Computed values

According to DFT-r2SCAN, monoclinic BiSnO$_{2}$F in P2$_{1}$/m has a constant-volume specific heat capacity at 298 K of 0.284 kJ/(kg K).

According to DFT-r2SCAN, monoclinic CaTa$_{2}$O$_{3}$(PO$_{4}$)$_{2}$ in C2/c has a constant-volume specific heat capacity at 298 K of 0.424 kJ/(kg K).

According to DFT-r2SCAN, rhombohedral KIn(CO$_{3}$)$_{2}$ in R$\bar{3}$ has a constant-volume specific heat capacity at 298 K of 0.580 kJ/(kg K).

At the r²SCAN+rVV10 level, orthorhombic K$_{8}$Bi$_{2}$Se in Immm shows a constant-volume specific heat capacity at 298 K of 0.333 kJ/(kg K).

At the DFT-r2SCAN level, Na3RhCl6 in P-31c shows a constant-volume specific heat capacity at 298 K of 0.606 kJ/(kg K).

At the DFT-r2SCAN level, RbMnO4 in Pnma shows a constant-volume specific heat capacity at 298 K of 0.543 kJ/(kg K).

At the DFT-r2SCAN level, tetragonal Sr$_{2}$CaBN$_{3}$ in P4/mmm shows a constant-volume specific heat capacity at 298 K of 0.512 kJ/(kg K).

According to r²SCAN+rVV10, triclinic BaAg$_{2}$GeSe$_{3}$S in P1 has a constant-volume specific heat capacity at 298 K of 0.274 kJ/(kg K).

According to DFT-r2SCAN, layered perovskite KLaTiO$_{4}$ has a constant-volume specific heat capacity at 298 K of 0.489 kJ/(kg K).

According to DFT-r2SCAN, rhombohedral ordered Mg$_{2}$Ge$_{0.5}$Si$_{0.5}$ in R$\bar{3}$m has a constant-volume specific heat capacity at 298 K of 0.688 kJ/(kg K).

According to DFT-r2SCAN, monoclinic ZrV$_{2}$Se$_{4}$ in Cm has a constant-volume specific heat capacity at 298 K of 0.323 kJ/(kg K).

According to DFT-r2SCAN, triclinic Li$_{4}$P$_{2}$O$_{7}$ in P$\bar{1}$ has a constant-volume specific heat capacity at 298 K of 1.03 kJ/(kg K).

According to r²SCAN+U, RbRa2Ni2F9 in R3m has a constant-volume specific heat capacity at 298 K of 0.380 kJ/(kg K).

According to DFT-r2SCAN, monoclinic SnSiO$_{3}$ in P2/c has a constant-volume specific heat capacity at 298 K of 0.447 kJ/(kg K).

According to r²SCAN+U, triclinic AgCoPO$_{4}$ in P$\bar{1}$ has a constant-volume specific heat capacity at 298 K of 0.476 kJ/(kg K).

According to DFT-r2SCAN, CaZnP in C2/m has a constant-volume specific heat capacity at 298 K of 0.509 kJ/(kg K).